Simulation summary

According to HSE06, Ti₂MoAl (P4/mmm) (remark: doubtful: it includes the strain energy of another functional's geometry) has an energy of formation of -0.4 eV per atom.

According to LDA, CdHgZn₂S₄ (I-4) has an energy of formation of -0.7 eV per atom.

At the r2SCAN level, La2Zn6SiGe (Amm2) shows an energy of formation of -0.5 eV per atom.

According to PET-OMAD-S (machine-learned potential), La₂RhGa (P2₁/m) has an energy of formation of -0.7 eV per atom.

At the HSE06 level, ordered Sn₀.₇₅Ge₀.₂₅C (Cm) (remark: doubtful: it includes the strain energy of another functional's geometry) shows an energy of formation of 0.8 eV per atom.

According to r2SCAN, Sc3Ga (Pm-3m) has an energy of formation of -0.3 eV per atom.

At the HSE06 level, Ta₄V₅WC₅ (P3m1) shows an energy of formation of -0.6 eV per atom.

According to HSE06, Cu₄SiGeSe₆ (Cm) has an energy of formation of -0.4 eV per atom.